Calculated properties

## 4H-SiC (P63mc), As on Si's site next to Si on C's site, 4H polytype, charge 0, spin 1/2, on the hexagonal site of C and the quasi-cubic site of Si, about Cs symmetry, nucleus: Si with 4 C at 1.86 to 1.89 Å, 2.81 Å from the atom with the most spin, mean of 2 alike
HSE06 results
remark: this charge is never the stable one; the isotropic part lacks core polarization
isotropic ²⁹Si hyperfine coupling a: -15.6 MHz
axial ²⁹Si hyperfine coupling b (A∥ = a + 2b): -0.67 MHz